First-principles data

Formula, Space group, Case, Method, Remark, Result
Si(100)-(2×1):F with one F per dimer atom, -, "etch step (*Si)2(*SiF)CF + F2(g) → (*Si)2CF2 + *SiF2 (F2 breaking the C-Si dimer bond; C in place of the reacting Si atom), 1.18 nm² cell", rev-vdW-DF2//r2SCAN+rVV10, not checked against measurements, ΔE_rxn from isolated reactants to product -6.72 eV
beta-Si3N4, P63/m, "Hg on Si's site, in its lowest form at each charge", r²SCAN, the supercell may bias an open shell's anisotropy; not checked against measurements, "P_min (q = 0), lowest principal value of the elastic dipole tensor Pij (P > 0 for expansion) 17.3 eV; second-largest principal component of the elastic dipole tensor for charge state 0 (positive if the defect expands the lattice) 26.8 eV; P1 in the 0 charge state (elastic dipole principal values ordered P1 ≥ P2 ≥ P3, positive for dilatation of the crystal) 31.6 eV"